Simulation summary

- a Si dangling bond (backed by three N) with Sb in place of the Si near the interface of SiO2 on Si3N4, 6.8 Å into the amorphous Si3N4 from interface 1: TASK (remark: one site in one model; one charge is only metastable; the glass itself may hold the carrier; the same calculation in HSE06 missed its lab check) (+1/0) charge transition level above the VBM of amorphous Si3N4 -0.32 eV